Calculations on AgH3C5O3S in P-1 with r2SCAN yield an upper limit of the phonon spectrum of 3241 cm-1, an arithmetic mean of the phonon frequencies of 884 cm-1, a Debye temperature Θ_D based on the mean phonon frequency ⟨ω⟩ of 1696 K, a largest phonon band gap of 1562 cm-1, an E_ZPE of 164.4 meV atom⁻¹ and a constant-volume specific heat (Cv, 298 K) of 0.603 kJ/(kg K).